Computed values

According to LDA, the (11-20) surface of Ti₃AgS₆ (titanium silver sulfide) (R-3) (5.8 Å slab) has a work function of 5.16 eV.

According to r2SCAN, the (10-10) surface of SrCu3Si2 (P63/mmc) (7.0 Å film) has a work function of 4.10 eV.

According to PBEsol, the (11-20) surface of TaNb2WC4 (R3m) (7.8 Å film) has a work function of 4.16 eV.

At the r2SCAN level, the (110) surface of Cu₃BiSe₄ (copper bismuth selenide) (Pmn2₁) (10.4 Å slab) shows a work function of 5.02 eV.

According to HSE06, a thin (11-20)-oriented layer of Sc₄PdZnGa₂ intermetallic (t_film ≈ 9 Å, surface ∥ parent {110}_cubic, outermost Ga → Sn) (remark: doubtful: this k-mesh is coarse for a metal) has a work function of 4.11 eV.

At the r2SCAN level, a neutral indium vacancy (site 1 of 3) in a sheet of In₇GaSe₈ (indium gallium selenide) (32-site supercell) (remark: doubtful) shows a work function of 5.44 eV.

According to HSE06, the (11-20) surface of TiNb₂N₃ (titanium niobium nitride) (P-6m2) (4.4 Å slab) has a work function of 3.83 eV.

At the HSE06 level, the (001) surface of CoCu3Sn6 (P21/c) (18.2 Å film) shows a work function of 4.29 eV.

According to BEEF-vdW, a thin (10-11)-oriented layer of Sr₄In₂Ga intermetallic (thickness ≈ 14 Å, indices referred to the ordered cell, La substituted for the outermost Sr) has a work function of 3.16 eV.

According to r²SCAN+SOC, the (10-10) surface of Ta3V3Rh2 (R32) (8.0 Å film) has a work function of 4.11 eV.

According to HSE06, a (100) film of CaPdAgSi2 (about 10 Å thick, with Cu for the outermost Ag) has a work function of 4.09 eV.

At the PBEsol level, the (11-20) surface of Hf4AuGaN2 (P-6m2) (4.8 Å film) shows a work function of 3.67 eV.

At the HSE06 level, the (10-10) surface of Hf₆CuAs₂ (hafnium copper arsenide) (P-62m) (12.7 Å slab) shows a work function of 3.80 eV.

At the vdW-DF2 level, the (101) surface of Ag₂In intermetallic (I4₁/amd) (8.2 Å slab) shows a work function of 4.57 eV.

At the LDA level, the (100) surface of Pd4Au5 (I4/mmm) (17.0 Å film) (remark: doubtful) shows a work function of 5.23 eV.

According to LDA, the (100) surface of MnCoNi2 (I4/mmm) (3.5 Å film) has a work function of 4.37 eV.

According to PBEsol, the (110) surface of Zr4PtCu (P4/mmm) (4.6 Å film) has a work function of 3.89 eV.

At the SG4 level, the (001) surface of Nb₄O₅ (niobium oxide) (P4₂/nmc) (4.8 Å slab) shows a work function of 3.89 eV.

At the MVS level, the (10-10) surface of RhAl₂ intermetallic (P-62m) (12.3 Å slab) shows a work function of 4.65 eV.

At the PBEsol level, the (11-20) surface of PtPd2Ge4 (R-3m) (9.8 Å film) shows a work function of 4.71 eV.

At the N12 level, a nanosheet of HfTiSSe₃ (Pm) (number of layers: 2) (remark: doubtful) shows a work function of 5.25 eV.

According to HSE06, the (110) surface of Ir3Rh2 (I4/mmm) (7.6 Å film) has a work function of 5.58 eV.

At the HSE06 level, the (100) surface of Pd₅Au₂Te (palladium gold telluride) (I4/mmm) (4.1 Å slab) shows a work function of 4.85 eV.

At the r²SCAN+D3(BJ) level, the (001) surface of Ti₈ZnSb₂ (titanium zinc antimonide) (C2/m) (19.1 Å slab) shows a work function of 3.73 eV.

At the PBEsol level, W₂MoGe₂Si₄(110) (I4mm) (9.1 Å slab) shows a work function of 4.38 eV.

According to PBEsol, the (10-11) surface of Ti₆Ni₇ intermetallic (R-3m) (4.0 Å slab) has a work function of 4.12 eV.

At the LDA level, the (001) surface of BaIr₄Si₄ (barium iridium silicide) (I4/m) (4.1 Å slab) shows a work function of 4.16 eV.

At the optPBE-vdW level, the (0001) surface of TaSn₂ intermetallic (P6₂22) (12.3 Å slab) shows a work function of 4.38 eV.

At the r²SCAN+SOC level, half-Heusler HfRuSb(110) (4.4 Å slab) shows a work function of 4.05 eV.

At the HSE06 level, the (001) surface of AuCu intermetallic (I4₁/amd) (12.0 Å slab) shows a work function of 4.64 eV.

According to r2SCAN, Ta₂NbAsP₂(010) (Amm2) (14.9 Å slab) has a work function of 4.27 eV.

According to HSE06, a (110) film of WNi2 (about 11 Å thick ({111} on the underlying cubic axes), with Pd for the outermost Ni) has a work function of 5.30 eV.